Computed values

[PBEsol] wurtzite AlN in P63mc, interstitial iron atom, charge +2: distance from Fe to N (the 3 nearest N) = 2.07 Å, stretching force constant between Fe and N (the 3 nearest N) = 6.2 eV/Å², distance from Fe to N (the 4th to 6th nearest N) = 2.15 Å, stretching force constant between Fe and N (the 4th to 6th nearest N) = 2.8 eV/Å², distance from Fe to Al (the 3 nearest Al) = 2.18 Å, stretching force constant between Fe and Al (the 3 nearest Al) = 11.1 eV/Å²